Simulation summary

a free-standing (112) film of 8 cation layers cut from tetragonal (P42/nmc) HfO2, indexed on a 3.6 × 3.6 × 5.2 Å cell, with 4 H2O taken up on each face per 36 Å² cell / r2SCAN+rVV10 (remark: not checked against measurements; it may have no barrier to the lower form; only metastable) / formation energy relative to monoclinic P21/c bulk and gas-phase H₂O at 0 K: -52.0 meV per cation / E_rel with respect to the lowest minimum located for this film: 96 meV per cation
slab model of the tetragonal Hf₀.₅Zr₀.₅O₂ (001) surface (P42/nmc, free-standing, 8 cation layers), indexed on a 3.6 × 3.6 × 5.2 Å cell, Hf and Zr in alternate planes, with 2 H2O taken up on each face per 26 Å² cell / PBEsol on r2SCAN+rVV10 geometries (remark: not checked against measurements; it may have no barrier to the lower form; only metastable) / formation energy relative to monoclinic P21/c bulk and gas-phase H₂O at 0 K: 82.9 meV per cation